r2SCAN+rVV10 predicts that HgAsF7 (space group P21/c, #14) has an electron density-of-states effective mass of 0.63 m0, an effective density of states in the conduction band at 300 K of 1.2e+19 cm^-3, an E_CB2 − E_CB1 of 0.71 eV, an effective mass of holes of 10 m0, a valence-band density-of-states effective mass of 12 m0 and a hole effective density of states (Nv) at 300 K of 9.9e+20 cm^-3.
r2SCAN predicts that Yb2BaO4 (space group Pnma, #62) has an electron density-of-states effective mass of 15 m0, an effective density of states in the conduction band at 300 K of 1.5e+21 cm^-3, a gap to the next-higher conduction band in the same spin channel of 0.00 eV, an energy of the opposite-spin conduction band minimum above the CBM of 2.50 eV, an effective mass of holes of 2.6 m0 and a valence-band density-of-states effective mass of 1.6 m0.
r2SCAN+rVV10 gives Cs2Mn3S4 (space group Ibam) an electron density-of-states effective mass of 4.2 m0, an effective density of states in the conduction band at 300 K of 2.1e+20 cm^-3, a gap to the next-higher conduction band in the same spin channel of 0.01 eV, an effective mass of holes of 4.8 m0, a valence-band density-of-states effective mass of 6.9 m0 and a hole effective density of states (Nv) at 300 K of 4.5e+20 cm^-3.
r2SCAN predicts that AlPO4 (space group P21, #4) has an electron density-of-states effective mass of 0.57 m0, an effective density of states in the conduction band at 300 K of 1.1e+19 cm^-3, an E_CB2 − E_CB1 of 2.10 eV, an effective mass of holes of 3.3 m0, a valence-band density-of-states effective mass of 6.9 m0 and a hole effective density of states (Nv) at 300 K of 4.5e+20 cm^-3.
r2SCAN predicts that CaHoCuSe2S (space group Cmcm) has an electron density-of-states effective mass of 0.70 m0, an effective density of states in the conduction band at 300 K of 1.5e+19 cm^-3, an E_CB2 − E_CB1 of 0.40 eV, an effective mass of holes of 0.98 m0, a valence-band density-of-states effective mass of 1.1 m0 and a hole effective density of states (Nv) at 300 K of 2.9e+19 cm^-3.
r2SCAN gives GaMgF5 (space group P212121, #19) an electron density-of-states effective mass of 0.58 m0, an effective density of states in the conduction band at 300 K of 1.1e+19 cm^-3, an E_CB2 − E_CB1 of 0.72 eV, an effective mass of holes of 21 m0, a valence-band density-of-states effective mass of 19 m0 and a hole effective density of states (Nv) at 300 K of 2.1e+21 cm^-3.
r2SCAN+U gives MoY2Na3O6 (space group C2/m, #12) an electron density-of-states effective mass of 4.5 m0, an effective density of states in the conduction band at 300 K of 2.4e+20 cm^-3, a gap to the next-higher conduction band in the same spin channel of 0.34 eV, an effective mass of holes of 11 m0, a valence-band density-of-states effective mass of 19 m0 and a hole effective density of states (Nv) at 300 K of 2e+21 cm^-3.
r2SCAN predicts that MnMg3S4 (space group P-43m, #215) has an electron density-of-states effective mass of 1.2 m0, an effective density of states in the conduction band at 300 K of 3.5e+19 cm^-3, a gap to the next-higher conduction band in the same spin channel of 0.08 eV, an effective mass of holes of 1.5 m0, a valence-band density-of-states effective mass of 4.2 m0 and a hole effective density of states (Nv) at 300 K of 2.2e+20 cm^-3.
r2SCAN predicts that Ni3Hf3Sb4 (space group I-43d, #220) has an electron density-of-states effective mass of 0.72 m0, an effective density of states in the conduction band at 300 K of 1.5e+19 cm^-3, an E_CB2 − E_CB1 of 0.00 eV, an effective mass of holes of 2.0 m0, a valence-band density-of-states effective mass of 11 m0 and a hole effective density of states (Nv) at 300 K of 9e+20 cm^-3.
r2SCAN predicts that Zn2GeS4 (space group I-42m, #121) has an electron density-of-states effective mass of 0.42 m0, an effective density of states in the conduction band at 300 K of 6.7e+18 cm^-3, an E_CB2 − E_CB1 of 0.71 eV, an effective mass of holes of 1.2 m0, a valence-band density-of-states effective mass of 2.7 m0 and a hole effective density of states (Nv) at 300 K of 1.1e+20 cm^-3.
r2SCAN gives Ag3GeP7 (space group P21/m, #11) an electron density-of-states effective mass of 0.66 m0, an effective density of states in the conduction band at 300 K of 1.3e+19 cm^-3, an E_CB2 − E_CB1 of 0.34 eV, an effective mass of holes of 0.61 m0, a valence-band density-of-states effective mass of 1.0 m0 and a hole effective density of states (Nv) at 300 K of 2.7e+19 cm^-3.
r2SCAN+rVV10 predicts that RuCsS2 (space group C2/m, #12) has an electron density-of-states effective mass of 7.5 m0, an effective density of states in the conduction band at 300 K of 5.1e+20 cm^-3, a gap to the next-higher conduction band in the same spin channel of 0.44 eV, an effective mass of holes of 3.6 m0, a valence-band density-of-states effective mass of 7.3 m0 and a hole effective density of states (Nv) at 300 K of 4.9e+20 cm^-3.